DFT results

compound & case & theory & remark & surface energy [J m-2] \\
\hline
alpha-ZrSi & (001)-oriented surface, t_film = 10.6 Å & r2SCAN+rVV10 & doubtful: it includes the strain energy of another functional's geometry & 2.61 \\